Calculated properties

gas-phase dissociation MoCl(NCMe)⁺ → Mo(NCMe) + Cl⁺, NCMe: acetonitrile
functional: ωB97M-V//ωB97X-D3(BJ)
remark: not checked against measurements
dissociation energy at 0 K: 10.90 eV

gas-phase dissociation GaMeCl⁻ → GaMe + Cl⁻
functional: ωB97M-V//ωB97X-D3(BJ)
remark: not checked against measurements
dissociation energy at 0 K: 1.21 eV

gas-phase dissociation IrCp(CO)(NMe3)⁺ → IrCp(CO)⁺ + NMe3
functional: ωB97M-V//ωB97X-D3(BJ)
remark: not checked against measurements
dissociation energy at 0 K: 2.74 eV

gas-phase dissociation ZrCl(NMe2)⁻ → Zr(NMe2) + Cl⁻
functional: ωB97M-V//ωB97X-D3(BJ)
remark: not checked against measurements; a ground state's spin is unsure
dissociation energy at 0 K: 2.51 eV